Computed values

formula; system; method; remark; result
OSG network (SiCOH) of composition Si32C16O48H32 whose bridging units are 25% CH2; one CO2 molecule, at one cell's bottleneck, in a ring of 9 Si, 1 C and 8 O atoms, centred 2.24 Å from the nearest atom of the undisturbed glass, closest contact O to H 2.08 Å, at the transition state; r2SCAN+rVV10; "the glass is a bond-switching model; a lower path may be missing"; "7th highest harmonic frequency of the guest (host atoms fixed) 110 cm-1; 8th highest harmonic frequency of the guest (host atoms fixed) 90 cm-1"
amorphous Si28B24N54C8H10 cell representing SiBCN with 8 at.% H; one Kr atom, at rest in the lowest-energy site of one cell, centered 3.08 Å from the nearest atom of the pristine glass, shortest contact Kr–H 3.08 Å; r2SCAN+rVV10; the glass is a bond-switching model; "highest harmonic vibrational wavenumber of the guest in the rigid glass 40 cm-1; ω_harm of the guest (2nd highest mode, fixed host) 30 cm-1; harmonic vibrational frequency of the guest's 3rd highest mode with the glass atoms frozen 20 cm-1"
amorphous Si:H at 10 at.% H concentration (cell composition H12Si108); one NO molecule, at rest in the lowest-energy site of one cell, centered 2.33 Å from the nearest atom of the pristine glass, shortest contact N–H 2.24 Å; r2SCAN+rVV10; "a learned potential made the glass; the search can miss sites where the gas takes an electron or reacts; for the intact gas, which may also react with the glass"; "highest harmonic vibrational wavenumber of the guest in the rigid glass 1870 cm-1; ω_harm of the guest (2nd highest mode, fixed host) 190 cm-1; harmonic vibrational frequency of the guest's 3rd highest mode with the glass atoms frozen 150 cm-1; 4th highest harmonic frequency of the guest (host atoms fixed) 130 cm-1; 5th highest harmonic frequency of the guest (host atoms fixed) 90 cm-1; 6th highest harmonic frequency of the guest (host atoms fixed) 70 cm-1"
non-crystalline ZrO2; one Ar atom, at rest in the lowest-energy site of one cell, centered 2.11 Å from the nearest atom of the pristine glass, shortest contact Ar–O 2.64 Å; r2SCAN+rVV10; "a learned potential made the glass; bonds of the glass change"; "highest harmonic vibrational wavenumber of the guest in the rigid glass 210 cm-1; ω_harm of the guest (2nd highest mode, fixed host) 160 cm-1; harmonic vibrational frequency of the guest's 3rd highest mode with the glass atoms frozen 150 cm-1"
PSG with a cation fraction P/(P + Si) of 1/9 (model Si32P4O74); one CO2 molecule, at rest in the lowest-energy site of one cell, centered 2.78 Å from the nearest atom of the pristine glass, shortest contact C–O 2.82 Å; r2SCAN+rVV10; the glass is a bond-switching model; "highest harmonic vibrational wavenumber of the guest in the rigid glass 2410 cm-1; ω_harm of the guest (2nd highest mode, fixed host) 1350 cm-1; harmonic vibrational frequency of the guest's 3rd highest mode with the glass atoms frozen 640 cm-1; 4th highest harmonic frequency of the guest (host atoms fixed) 640 cm-1; 5th highest harmonic frequency of the guest (host atoms fixed) 130 cm-1; 6th highest harmonic frequency of the guest (host atoms fixed) 110 cm-1"
amorphous SiOCN with 11% H (modelled as Si40O40N18C10H14); one Xe atom, at one cell's bottleneck, in a ring of 8 Si, 1 C, 2 N and 5 O atoms, centred 2.14 Å from the nearest atom of the undisturbed glass, closest contact Xe to H 2.49 Å, at the transition state; r2SCAN+rVV10; the glass is a bond-switching model; "highest harmonic vibrational wavenumber of the guest in the rigid glass 140 cm-1; ω_harm of the guest (2nd highest mode, fixed host) 110 cm-1"
non-crystalline AlN; one Ne atom, at the TS in the bottleneck ring (4 Al, 4 N) of one supercell, centered 1.66 Å from the nearest atom of the undistorted network, nearest contact 2.02 Å (Ne–Al); r2SCAN+rVV10; "a learned potential made the glass; bonds of the glass change"; "highest harmonic vibrational wavenumber of the guest in the rigid glass 460 cm-1; ω_harm of the guest (2nd highest mode, fixed host) 370 cm-1"
7 at.% F-doped silica glass (SiOF) modeled as Si36F8O68; one Ar atom, at rest in the lowest-energy site of one cell, centered 3.35 Å from the nearest atom of the pristine glass, shortest contact Ar–O 3.36 Å; r2SCAN+rVV10; the glass is a bond-switching model; "highest harmonic vibrational wavenumber of the guest in the rigid glass 50 cm-1; ω_harm of the guest (2nd highest mode, fixed host) 40 cm-1; harmonic vibrational frequency of the guest's 3rd highest mode with the glass atoms frozen 20 cm-1"
densified a-SiO2; one NH3 molecule, at rest in the lowest-energy site of one cell, centered 2.37 Å from the nearest atom of the pristine glass, shortest contact N–Si 2.05 Å; r2SCAN+rVV10; the glass is a bond-switching model; "highest harmonic vibrational wavenumber of the guest in the rigid glass 3540 cm-1; ω_harm of the guest (2nd highest mode, fixed host) 3520 cm-1; harmonic vibrational frequency of the guest's 3rd highest mode with the glass atoms frozen 3420 cm-1; 4th highest harmonic frequency of the guest (host atoms fixed) 1620 cm-1; 5th highest harmonic frequency of the guest (host atoms fixed) 1600 cm-1; 6th highest harmonic frequency of the guest (host atoms fixed) 1300 cm-1"
organosilicate glass (SiCOH) with two methyl groups to three Si (modelled as Si27C18O45H54); one Ne atom, at one cell's lowest site, centred 2.87 Å from the nearest atom of the undisturbed glass, closest contact Ne to H 2.90 Å, at rest; r2SCAN+rVV10; the glass is a bond-switching model; "highest harmonic vibrational wavenumber of the guest in the rigid glass 50 cm-1; ω_harm of the guest (2nd highest mode, fixed host) 40 cm-1; harmonic vibrational frequency of the guest's 3rd highest mode with the glass atoms frozen 30 cm-1"
non-crystalline HfAl2O5; one H2O molecule, at rest in the lowest-energy site of one cell, centered 0.94 Å from the nearest atom of the pristine glass, shortest contact H–O 1.38 Å; r2SCAN+rVV10; "a learned potential made the glass; bonds of the glass change; for the intact gas, which may also react with the glass; counted from a lower form of the glass"; "highest harmonic vibrational wavenumber of the guest in the rigid glass 3400 cm-1; ω_harm of the guest (2nd highest mode, fixed host) 1650 cm-1; harmonic vibrational frequency of the guest's 3rd highest mode with the glass atoms frozen 1530 cm-1; 4th highest harmonic frequency of the guest (host atoms fixed) 1190 cm-1; 5th highest harmonic frequency of the guest (host atoms fixed) 990 cm-1; 6th highest harmonic frequency of the guest (host atoms fixed) 920 cm-1"
hydrogenated amorphous silicon carbide (SiC:H) with 42% H (modelled as Si40C44H60); one HCl molecule, at one cell's lowest site, centred 2.25 Å from the nearest atom of the undisturbed glass, closest contact H to C 1.79 Å, at rest; r2SCAN+rVV10; "the glass is a bond-switching model; for the intact gas, which may also react with the glass"; "highest harmonic vibrational wavenumber of the guest in the rigid glass 1910 cm-1; ω_harm of the guest (2nd highest mode, fixed host) 720 cm-1; harmonic vibrational frequency of the guest's 3rd highest mode with the glass atoms frozen 660 cm-1; 4th highest harmonic frequency of the guest (host atoms fixed) 200 cm-1; 5th highest harmonic frequency of the guest (host atoms fixed) 130 cm-1; 6th highest harmonic frequency of the guest (host atoms fixed) 90 cm-1"
amorphous organosilicate dielectric (SiCOH) averaging 0.33 methyl groups per silicon atom (simulated as Si30C10O55H30); one CO2 molecule, saddle point at a single cell's diffusion bottleneck, whose center is 2.33 Å from the closest atom of the guest-free glass, closest contact d(O–H) = 2.23 Å; r2SCAN+rVV10; the glass is a bond-switching model; "7th highest harmonic frequency of the guest (host atoms fixed) 70 cm-1; 8th highest harmonic frequency of the guest (host atoms fixed) 50 cm-1"
amorphous Si36O75H6 cell representing SiO2 with one OH per six silicon atoms; one HF molecule, saddle point at a single cell's diffusion bottleneck, in an Si13O13 ring, centered 2.08 Å from the closest atom of the guest-free glass, closest contact d(H–O) = 1.59 Å; r2SCAN+rVV10; the glass is a bond-switching model; "highest harmonic vibrational wavenumber of the guest in the rigid glass 3350 cm-1; ω_harm of the guest (2nd highest mode, fixed host) 910 cm-1; harmonic vibrational frequency of the guest's 3rd highest mode with the glass atoms frozen 740 cm-1; 4th highest harmonic frequency of the guest (host atoms fixed) 300 cm-1; 5th highest harmonic frequency of the guest (host atoms fixed) 160 cm-1"
non-crystalline HfSiO4; one N2 molecule, TS at one cell's bottleneck, 1 Hf/5 Si/6 O ring, center 1.87 Å from nearest undisplaced glass atom, min. contact N–O 2.42 Å; r2SCAN+rVV10; a learned potential made the glass; "highest harmonic vibrational wavenumber of the guest in the rigid glass 2470 cm-1; ω_harm of the guest (2nd highest mode, fixed host) 350 cm-1; harmonic vibrational frequency of the guest's 3rd highest mode with the glass atoms frozen 300 cm-1; 4th highest harmonic frequency of the guest (host atoms fixed) 190 cm-1; 5th highest harmonic frequency of the guest (host atoms fixed) 160 cm-1"
amorphous silicon oxycarbide with 9% C and no H (modelled as Si42C10O64); one H2 molecule, at one cell's bottleneck, in a ring of 6 Si, 1 C and 5 O atoms, centred 1.72 Å from the nearest atom of the undisturbed glass, closest contact H to O 2.18 Å, at the transition state; r2SCAN+rVV10; the glass is a bond-switching model; "highest harmonic vibrational wavenumber of the guest in the rigid glass 4520 cm-1; ω_harm of the guest (2nd highest mode, fixed host) 870 cm-1; harmonic vibrational frequency of the guest's 3rd highest mode with the glass atoms frozen 690 cm-1; 4th highest harmonic frequency of the guest (host atoms fixed) 480 cm-1; 5th highest harmonic frequency of the guest (host atoms fixed) 330 cm-1"